DFT results

1. HgTe [P3221], V substituting for Hg, 1 in 12: MACE-MPA-0 (machine-learned potential) energy of substitution 0.4 eV
2. LaPd<sub>4</sub>Ag<sub>2</sub> [I4/mmm], point defect Au<sub>Ag</sub>, 1 in 8: MACE-MPA-0 (machine-learned potential) energy of substitution -0.3 eV
3. YCuSi [P4/nmm], point defect Pb<sub>Si</sub>, 1 in 8: PET-MAD-S 1.6 (machine-learned potential) energy of substitution 0.8 eV
4. ordered Sb<sub>2</sub>Se<sub>0.5</sub>Te<sub>2.5</sub> [Cm], point defect S<sub>Te</sub> (site 3 of 5), 1 in 15: PET-OMAD-S+D3(BJ) (machine-learned potential) energy of substitution -0.2 eV
5. Pd<sub>3</sub>Au<sub>3</sub>Ga<sub>2</sub> [P-62m], point defect Ni<sub>Pd</sub>, 1 in 9: hybrid DFT (HSE06) energy of substitution 0.9 eV
6. SrCuPtGe<sub>2</sub> [I-4m2], point defect Bi<sub>Ge</sub>, 1 in 10: DFT (PBEsol) energy of substitution 0.2 eV
7. Ba2TiMoO6 [I4/mmm], point defect Cl_O, substitution level 1/18: hybrid DFT (HSE06) (remark: doubtful: the cells may differ in a second way, such as a distortion that only some of them made, so their differences needn't come from the stated change) energy of substitution 3.4 eV
8. FePt<sub>2</sub>Ni [P4/mmm], point defect Ge<sub>Fe</sub>, 1 in 8: MACE-MPA-0 (machine-learned potential) energy of substitution -0.2 eV
9. Nb6Mo5Al [C2/m], Zr substituting for Nb (next to 2 Al, 6 Mo and 6 Nb), 1 in 12: PET-OMat-S (machine-learned potential) energy of substitution 0.2 eV
10. RuI<sub>3</sub> (ruthenium triiodide) [P6<sub>3</sub>/mcm], point defect Co<sub>Ru</sub>, 1 in 6: DFT (r2SCAN) (remark: doubtful: it includes the strain energy of another functional's geometry) energy of substitution -0.3 eV
11. ordered GaAs<sub>0.5</sub>Sb<sub>0.5</sub> [P1], point defect Sn<sub>As</sub> (site 2 of 2), 1 in 8: hybrid DFT (HSE06) energy of substitution 1.6 eV
12. orthorhombic dicadmium stannate, vanadium dopant on a Sn site, 1 in 4: DFT (PBEsol) energy of substitution -1.4 eV
13. half-Heusler TiPtGe [F-43m], Fe substituting for Ti, 1 in 8: DFT (LDA) (remark: doubtful: it includes the strain energy of another functional's geometry) energy of substitution 3.2 eV
14. Mg<sub>3</sub>Y<sub>4</sub>Ga [P4/mmm], point defect Ag<sub>Mg</sub> (next to 6 Mg and 8 Y), 1 in 12: r2SCAN+D3(BJ) energy of substitution -0.2 eV
15. Au<sub>2</sub>Sn<sub>2</sub>Sb [Cmc2<sub>1</sub>], point defect Cd<sub>Sn</sub> (next to 3 Au and 1 Sb), 1 in 12: DFT (PBEsol) energy of substitution 0.0 eV
16. pyrite-type palladium dinitride [Pa-3], point defect Br<sub>N</sub>, 1 in 32: vdW-DF3-opt2 (remark: doubtful) energy of substitution 2.6 eV